Calculated properties

Calculations on the reaction [C2H3O2]* + HfCp2Cl2 → Cl* + [C2H3O2]Hf(C5H5)2Cl* (HfCp2Cl2 = dichlorobis(cyclopentadienyl)hafnium) at a full inhibitor layer of acetic acid (bound by AcOH → C2H3O2* + ½ H2; 7.6 per nm²) on bare Ru(0001) (1.57 nm² cell, gas at 10 Pa) with transition-state theory on rev-vdW-DF2//r2SCAN+rVV10 (remark: not checked against measurements; from a constrained structure, not a true saddle; the final products' energy is unknown; with estimated vibrations) yield a log10(r$_{net}$ / s⁻¹) per site at 150 °C, competing reactions neglected of -44.6, a log10(r$_{net}$ / s⁻¹) per site at 250 °C, competing reactions neglected of -36.6 and a log10(r$_{net}$ / s⁻¹) per site at 350 °C, competing reactions neglected of -31.0. Calculations on the reaction [CH3O3S]* + Ru(EtCp)2 → EtCp* + [CH3O3S]Ru(EtCp) (Ru(EtCp)2 = bis(ethylcyclopentadienyl)ruthenium) at a full inhibitor layer of methanesulfonic acid (bound by MeSO3H + NH2* → CH3SO3* + NH3; 3.4 per nm²) on a-Si$_3$N$_4$ surface bearing 4.3 NH$_2$ groups and 4.3 NH groups per nm² (lateral cell area 1.16 nm², under 10 Pa of gas) with transition-state theory on r2SCAN+rVV10 (remark: not checked against measurements; from a constrained structure, not a true saddle; its edge-sharing tetrahedra may be unusually reactive; one patch of a glass that a learned potential made; the final products' energy is unknown; the slab has a lower form; with estimated vibrations) yield a log10(r$_{net}$ / s⁻¹) per site at 150 °C, competing reactions neglected of -62.6, a log10(r$_{net}$ / s⁻¹) per site at 250 °C, competing reactions neglected of -51.0 and a log10(r$_{net}$ / s⁻¹) per site at 350 °C, competing reactions neglected of -43.0. Calculations on the reaction OH* + iPrOH → OiPr* + H2O (iPrOH = isopropanol) on amorphous HfO2 with 6.7 OH per nm² (1.19 nm² cell, gas at 10 Pa) with transition-state theory on rev-vdW-DF2//r2SCAN+rVV10 (remark: this method missed its lab check on sticking probabilities; one patch of a glass that a learned potential made) yield a log10(r$_{net}$ / s⁻¹) per site at 150 °C, competing reactions neglected of 3.8, a log10(r$_{net}$ / s⁻¹) per site at 250 °C, competing reactions neglected of 3.7, a log10(r$_{net}$ / s⁻¹) per site at 350 °C, competing reactions neglected of 3.6 and a log10(r$_{net}$ / s⁻¹) per site at 450 °C, competing reactions neglected of 3.4. Calculations on the reaction Mo(NMe2)4 → Mo(NMe2)3* + NMe2* (Mo(NMe2)4 = tetrakis(dimethylamido)molybdenum) at a full inhibitor layer of acetylacetone (enol) (bound by Hacac → C5H7O2* + ½ H2; 2.7 per nm²), less one molecule per cell, on clean (110) facet of W (lateral cell area 1.48 nm², under 10 Pa of gas) with transition-state theory on optB88-vdW//r2SCAN+rVV10 (remark: not checked against measurements; from a constrained structure, not a true saddle; its electronic state is in doubt; the product can fall back, so it assumes a further step that takes 1 s; the top may be a constrained point on the way into the layer; with estimated vibrations) yield a log10(r$_{net}$ / s⁻¹) per site at 150 °C, competing reactions neglected of -18.6, a log10(r$_{net}$ / s⁻¹) per site at 250 °C, competing reactions neglected of -18.4 and a log10(r$_{net}$ / s⁻¹) per site at 350 °C, competing reactions neglected of -18.3. With transition-state theory on ωB97M-V//r2SCAN+rVV10, we obtain for the reaction O-H* + Ru(tmm)(CO)3 → O-Ru(CO)3(tmm·H)* (Ru(tmm)(CO)3 = tricarbonyl(trimethylenemethane)ruthenium) at a full inhibitor layer of benzoic acid (bound by PhCOOH + OH* → C7H5O2* + H2O; 0.7 per nm²) on SiOCH, modeled as methylated amorphous SiO$_2$ with 2.8 Si-CH$_3$ and 1.4 OH per nm² (lateral cell area 1.45 nm², under 10 Pa of gas) (remark: not checked against measurements; one patch of a glass that a learned potential made; the product can fall back, so it assumes a further step that takes 1 s; the slab may have a lower form; with estimated vibrations) a log10(r$_{net}$ / s⁻¹) per site at 150 °C, competing reactions neglected of -18.5, a log10(r$_{net}$ / s⁻¹) per site at 250 °C, competing reactions neglected of -17.4 and a log10(r$_{net}$ / s⁻¹) per site at 350 °C, competing reactions neglected of -16.8. Calculations on the reaction Hf(NMe2)4 → Hf(NMe2)3* + NMe2* (Hf(NMe2)4 = tetrakis(dimethylamido)hafnium) at a full inhibitor layer of butylamine (bound by BuNH2 → C4H10N* + ½ H2; 6.1 per nm²), less one molecule per cell, on bare Cu(111) (1.48 nm² cell, gas at 10 Pa) with transition-state theory on rev-vdW-DF2//r2SCAN+rVV10 (remark: not checked against measurements; a surface atom is drawn up, over an unknown barrier; from a constrained structure, not a true saddle; the final products' energy is unknown; the inhibitors move aside, over an unknown barrier; with estimated vibrations) yield a log10(r$_{net}$ / s⁻¹) per site at 150 °C, competing reactions neglected of -46.2, a log10(r$_{net}$ / s⁻¹) per site at 250 °C, competing reactions neglected of -38.5 and a log10(r$_{net}$ / s⁻¹) per site at 350 °C, competing reactions neglected of -33.1. With transition-state theory on optB88-vdW//r2SCAN+rVV10, we obtain for the reaction Ru(EtCp)2 → Ru(EtCp)* + EtCp* (Ru(EtCp)2 = bis(ethylcyclopentadienyl)ruthenium) at a full inhibitor layer of ethanol (bound by EtOH → C2H5O* + ½ H2; 5.9 per nm²), less one molecule per cell, on clean (110) facet of Mo (lateral cell area 1.54 nm², under 10 Pa of gas) (remark: not checked against measurements; a product has no bond to the surface, and might desorb; a spectator ligand has slipped on or left its metal; from a constrained structure, not a true saddle; the product can fall back, so it assumes a further step that takes 1 s; the reference layer relaxed to a lower form; the top may be a constrained point on the way into the layer; with estimated vibrations) a log10(r$_{net}$ / s⁻¹) per site at 150 °C, competing reactions neglected of -17.2, a log10(r$_{net}$ / s⁻¹) per site at 250 °C, competing reactions neglected of -16.6 and a log10(r$_{net}$ / s⁻¹) per site at 350 °C, competing reactions neglected of -16.2. Calculations on the reaction OH* + aniline → NHPh* + H2O on OH-terminated amorphous Al$_2$O$_3$ (7.2 OH nm⁻²) (lateral cell area 1.11 nm², under 10 Pa of gas) with transition-state theory on r2SCAN+rVV10 (remark: this method missed its lab check on sticking probabilities; one patch of a glass that a learned potential made; the slab has a lower form) yield a log10(r$_{net}$ / s⁻¹) per site at 150 °C, competing reactions neglected of -4.6, a log10(r$_{net}$ / s⁻¹) per site at 250 °C, competing reactions neglected of -2.4, a log10(r$_{net}$ / s⁻¹) per site at 350 °C, competing reactions neglected of -2.2 and a log10(r$_{net}$ / s⁻¹) per site at 450 °C, competing reactions neglected of -2.0. With transition-state theory on rev-vdW-DF2//r2SCAN+rVV10, we obtain for the reaction [C6H5N]H* + Mo(NMe2)4 → [C6H5N]Mo(NMe2)3* + HNMe2 (Mo(NMe2)4 = tetrakis(dimethylamido)molybdenum) at a full inhibitor layer of aniline (bound by aniline → C6H6N* + ½ H2; 4.5 per nm²), less one molecule per cell, on clean TiN (100) facet (lateral cell area 1.78 nm², under 10 Pa of gas) (remark: not checked against measurements; with estimated vibrations) a log10(r$_{net}$ / s⁻¹) per site at 150 °C, competing reactions neglected of -25.7, a log10(r$_{net}$ / s⁻¹) per site at 250 °C, competing reactions neglected of -22.1 and a log10(r$_{net}$ / s⁻¹) per site at 350 °C, competing reactions neglected of -19.6. Calculations on the reaction [C6H6N]* + HfCl4 → Cl* + [C6H6N]HfCl3 at a full inhibitor layer of aniline (bound by aniline + OH* → C6H6N* + H2O; 2.7 per nm²), less one molecule per cell, on OH-terminated amorphous TiO$_2$ (4.1 OH nm⁻²) (lateral cell area 1.46 nm², under 10 Pa of gas) with transition-state theory on r2SCAN+rVV10 (remark: not checked against measurements; in the adsorbed product the ligand only bridges to the surface; no saddle was found; one patch of a glass that a learned potential made; the product can fall back, so it assumes a further step that takes 1 s; the products lie above the transition state; with estimated vibrations) yield a log10(r$_{net}$ / s⁻¹) per site at 150 °C, competing reactions neglected of -12.4, a log10(r$_{net}$ / s⁻¹) per site at 250 °C, competing reactions neglected of -7.6 and a log10(r$_{net}$ / s⁻¹) per site at 350 °C, competing reactions neglected of -3.3.